First-principles data

| formula | space group | system | functional | remark | result |
|---|---|---|---|---|---|
| Ga₂TeSe | Ima2, No. 46 | - | DFT (LDA) | - | V/N 23.6 Å³ per atom |
| Sr₃SnS | Pm3̄m, No. 221 | - | optB88-vdW | - | isotropic shear modulus μ (Hill approximation) 24.42 GPa; Hill-averaged Young's modulus 60.01 GPa; C11 92.36 GPa; C12 9.12 GPa; C44 16.83 GPa; Poisson's ratio (Hill) 0.229 |
| Sn₃O | P4/mmm, No. 123 | - | DFT-PBEsol | doubtful | density of states within about 0.2 eV of the Fermi energy 0.385 states/eV per atom; average band velocity magnitude at E_F 8.605 10⁵ m/s |
| MgInSnSb | P4mm, No. 99 | -1.5% uniaxial strain along [001] | DFT-r2SCAN | - | average lateral strain 0.472 % |